DFT results

NaLi₂P (sodium lithium phosphide) (No. 225) / WC / electron band mass 0.31 mₑ
NaInO₂ (sodium indium oxide) (No. 166) / PBEsol / electron band mass 0.27 mₑ
fluorite CdF₂ (No. 225) / PBE+SOC / electron band mass 0.38 mₑ [measured: electron mass = 0.4 m_e]
Na3As-type Na₃Sb / r2SCAN / electron band mass 0.12 mₑ
cubic SrF₂ / PBE / electron band mass 0.52 mₑ
zinc blende GaP, biaxial ε_∥ = -0.5%, (001) plane / r2SCAN / electron band mass 0.31 mₑ [measured: GaP (F-43m): electron mass = 0.25 m_e (n-type, cyclotron mass, B along [100], pulsed-field cyclotron resonance)]
TiSiC₂ (No. 115) / r2SCAN / electron band mass 0.52 mₑ
KH (potassium hydride) (No. 225) / PBEsol / electron band mass 0.50 mₑ
cubic antiperovskite K₃AuO, biaxial ε_∥ = -1.5%, (001) plane / WC (remark: doubtful) / electron band mass 0.34 mₑ
antifluorite Rb₂Se, at 0.5 gigapascals / PBEsol+D3+SOC / electron band mass 0.31 mₑ
wurtzite BeTe / PBEsol (remark: doubtful) / electron band mass 0.36 mₑ
Al₄PAs₃ (No. 160) / PBEsol / electron band mass 0.32 mₑ
Zn₂STe (No. 115), biaxial ε_∥ = +2.4%, (001) plane / TASK / electron band mass 0.22 mₑ
GaBP₂ (No. 115) / PBEsol (remark: doubtful: the gap is so narrow that the bands may be inverted) / electron band mass 0.25 mₑ
B₃P₂N (No. 44) / PBE+D3(BJ) / electron band mass 0.39 mₑ
ScAlN2 (R3m), +1.6% uniaxial strain along [1-100] / LAK (remark: doubtful) / electron band mass 1.71 mₑ
MgZnSe₂ (magnesium zinc selenide) (No. 156) / GLLB-SC / electron band mass 0.17 mₑ
macedonite (PbTiO₃), biaxial ε_∥ = -2%, (001) plane / r2SCAN (remark: doubtful) / electron band mass 1.01 mₑ
Al2AsSb (P-4m2), +0.75% biaxial strain in the (001) plane / PBE / electron band mass 0.15 mₑ
CsCaH₃ (cesium calcium hydride) (No. 221) / PBEsol / electron band mass 0.44 mₑ
half-Heusler TiCoAs / r2SCAN / electron band mass 2.61 mₑ
hexagonal La₂O₂S / PBEsol / electron band mass 0.93 mₑ
Cs₃KF₄ (cesium potassium fluoride) (No. 221) / PBE+D3(BJ) / electron band mass 0.46 mₑ
zinc blende CdS (No. 216), at 2 gigapascals / PBE / electron band mass 0.12 mₑ [measured: CdS (P63mc) at ambient pressure: electron mass = 0.2 m_e (300 K)]
2H-SnS₂, biaxial ε_∥ = -1%, (0001) plane / PBE+D3 / electron band mass 0.42 mₑ
GaB2N2P (P3m1) / PBE / electron band mass 0.42 mₑ
zinc-blende ZnS (F-43m), +3% biaxial strain in the (001) plane / PBE / electron band mass 0.17 mₑ [measured: unstrained ZnS (zincblende, F-43m): electron mass = 0.34 m_e (average mass at zone centre)]
c-BP / GFN1-xTB (tight binding) / electron band mass 0.52 mₑ [measured: electron mass = 0.67 m_e (zincblende, 300 K)]
wurtzite CdSe, at 4 gigapascals / PBEsol / electron band mass 0.06 mₑ [measured: CdSe (wurtzite, P63mc) at ambient pressure: electron mass = 0.13 m_e (300 K)]
vacancy-ordered double perovskite Cs₂SnCl₆, biaxial ε_∥ = +1%, (001) plane / PBEsol / electron band mass 0.56 mₑ
ZnSiN₂ (No. 160) / r2SCAN / electron band mass 0.25 mₑ
Cu₂ScGaO₄ (copper scandium gallium oxide) (No. 166), (1,1) superlattice / optB88-vdW / electron band mass 0.47 mₑ